{"compound": "(100)-oriented tetragonal Ni7As2Te surface", "space_group": "I4/mmm", "system": "film 5.7 angstroms in thickness", "method": "DFT (r2SCAN)", "work function φ [eV]": 4.69}
{"compound": "(100)-oriented orthorhombic TiTaW4 surface", "space_group": "Cmmm", "system": "film 4.5 angstroms in thickness", "method": "DFT (r2SCAN)", "work function φ [eV]": 4.64}
{"compound": "(10-10)-oriented anti-NiAs-type rhodium monoboride surface", "system": "film 11.6 angstroms in thickness", "method": "DFT (r2SCAN)", "work function φ [eV]": 4.37}
{"compound": "PdIn", "system": "(001) slab, thickness: approx. 10 Å", "method": "DFT (PBEsol)", "work function φ [eV]": 4.40}
{"compound": "TiMnIrZn", "system": "(110) slab, t ≈ 8 Å, outermost Ti atoms replaced with Ta", "method": "hybrid DFT (HSE06)", "remark": "doubtful", "work function φ [eV]": 4.65}
{"compound": "(100)-oriented orthorhombic In3B2PAs4 surface", "space_group": "Imm2", "system": "film 7.6 angstroms in thickness", "method": "DFT (r2SCAN)", "work function φ [eV]": 4.51}
{"compound": "(010)-oriented orthorhombic Au3In5Sn surface", "space_group": "Imm2", "system": "film 13.9 angstroms in thickness", "method": "hybrid DFT (HSE06)", "work function φ [eV]": 4.18}
{"compound": "AgSn4Sb5", "space_group": "I4/mmm", "system": "(001) surface, 15.0 Å film", "method": "SOGGA", "remark": "doubtful", "work function φ [eV]": 4.27}
{"compound": "(100)-oriented monoclinic Mg5HfAu6 surface", "space_group": "C2/m", "system": "film 7.0 angstroms in thickness", "method": "DFT (PBEsol)", "work function φ [eV]": 4.10}
{"compound": "(110)-oriented tetragonal Nb5Pd4Au surface", "space_group": "P4/mmm", "system": "film 7.9 angstroms in thickness", "method": "HISS", "work function φ [eV]": 4.12}
{"compound": "(10-10)-oriented hexagonal Au2Cu3In surface", "space_group": "P-62m", "system": "film 4.2 angstroms in thickness", "method": "hybrid DFT (HSE06)", "remark": "doubtful", "work function φ [eV]": 4.57}
{"compound": "(010)-oriented monoclinic Au4Cu2Zn3 surface", "space_group": "C2/m", "system": "film 3.8 angstroms in thickness", "method": "DFT (PBEsol)", "work function φ [eV]": 4.60}